Formula & System & Functional & Remark & Zero-point correction to the activation barrier (from the adsorbed state) [eV] \\
\hline
α-cristobalite SiO2(101) with 4.9 single silanols per nm² & reaction O-Co(C5H5)* + H2 → O-CoH* + CpH (co-reactant's ligand exchange; following O-H* + CoCp2 → O-Co(C5H5)* + CpH; the grafted Co is bonded to one O and one OH of the surface), 1.63 nm² cell & r2SCAN+rVV10 & the reference surface isn't in its lowest form & -0.05 \\